| Compound | Space group | System | Theory | Result |
|---|---|---|---|---|
| LiNbRu2 | Fm-3m | (111) surface | r²SCAN | surface energy 2.2 J/m² |
| tetragonal CsScO$_{2}$ | I$\bar{4}$2d | - | r2SCAN+rVV10 | formation energy -3.0 eV per atom |